gaseous [ZnH(NH2)]2 was studied in PBE0-D3(BJ), where its central-atom-to-ligand Zn-H distance equals 1.536 Å, its central-atom-to-ligand Zn-N distance equals 2.019 Å, its q_IAO of the central Zn equals 1.22 e, its q_Bader(Zn), central atom equals 0.93 e and its d(M···M), M = central atom equals 2.926 Å.
Within ωB97X-D3(BJ), gaseous ZnH(NEtMe)⁺ (doublet, cation of: (ethylmethylamido)hydridozinc) is found to have a center-to-ligand Zn-H separation of 1.508 Å, a d(Zn–N) of 1.949 Å and an angle H-Zn-N of 178 °.
Within PBE0-D3(BJ), gaseous [ZnH(OiPr)]2 is found to have a central-atom-to-ligand Zn-H distance of 1.518 Å, a r_min(Zn–O), centre to ligand of 1.933 Å, a longest Zn–O distance from central atom to ligand of 1.941 Å, a q_IAO of the central Zn of 1.25 e, a q_Bader(Zn), central atom of 1.01 e and a d(M···M), M = central atom of 2.953 Å.
gaseous ZnH(NHtBu)⁺ (doublet, cation of: (tert-butylamido)hydridozinc) was studied in ωB97X-D3(BJ), where its center-to-ligand Zn-H separation equals 1.508 Å, its d(Zn–N) equals 1.944 Å and its angle H-Zn-N equals 180 °.